Simulation summary

Ru2IrNiSi8 [P2/m]
functional: r2SCAN
unit cell dimension a: 6.820 angstrom
lattice parameter b: 3.913 angstrom
lattice parameter c: 6.908 angstrom
crystallographic density Dx: 6.471 g/cm3
avg. NN distance rNN: 2.374 angstrom
cell angle beta (conventional cell): 109.4 degrees

MgZnPI [P3m1], (11-20) surface plane, 4.3 Å film
functional: PBE
VBM depth below vacuum: 5.57 eV